Simulation summary

Crystal & Symmetry & Case & Method & Result \\
\hline
TaMoSe$_2$Te$_2$ & P3m1 & - & rev-vdW-DF2 & near-Fermi-level density of states (DOS, window half-width ≈ 0.4 eV) 0.451 states/eV per atom \\
A15 Cr$_3$Si & - & niobium atom occupying a chromium lattice site (NbCr), 16.7% Nb & SCAN & near-Fermi-level density of states (DOS, window half-width ≈ 0.4 eV) 0.624 states/eV per atom \\
Zn-Sn compound Zn$_3$Sn & Pmmn & gallium atom occupying a zinc lattice site (GaZn) (next to 3 Sn and 7 Zn), 16.7% Ga & RPBE & near-Fermi-level density of states (DOS, window half-width ≈ 0.4 eV) 0.366 states/eV per atom \\
yttrium cobalt boride YCo$_3$B$_2$ & P6/mmm & neutral cobalt antisite on the boron site (CoB), 36-atom cell & SCAN & near-Fermi-level density of states (DOS, window half-width ≈ 0.4 eV) 0.526 states/eV per atom; spin polarisation near the Fermi level -27.44 %; net spin magnetisation per cell 7.383 μ_B; maximum site-projected spin moment 1.985 μ_B \\